{"compound": "low-density a-InGaZnO₄ model with ρ = 4.75 g·cm⁻³", "system": "metal atom (of those within 4 Å) whose 1s level changes most at an O vacancy (charge +2)", "method": "HSE06 ΔSCF on r²SCAN geometries", "remark": "not checked against measurements; a learned potential made the glass; without the cell's charged background, about 0.2 eV higher per unit of positive charge; some sites include a lasting rearrangement of the glass", "mean Ga 2p core-level binding-energy shift over 8 Ga sites (relative to the Ga mean in the defect-free film) [eV]": 0.49, "minimum Ga 2p core-level shift (CLS) across 8 Ga sites, referenced to the mean Ga binding energy in the defect-free film [eV]": -0.55, "maximum ΔEB(Ga 2p) over 8 Ga-occupied sites, referenced to the mean for Ga in the defect-free film [eV]": 1.19, "mean Zn 2p core-level binding-energy shift over 10 Zn sites (relative to the Zn mean in the defect-free film) [eV]": 0.77, "minimum Zn 2p core-level shift (CLS) across 10 Zn sites, referenced to the mean Zn binding energy in the defect-free film [eV]": -0.08, "maximum ΔEB(Zn 2p) over 10 Zn-occupied sites, referenced to the mean for Zn in the defect-free film [eV]": 1.71}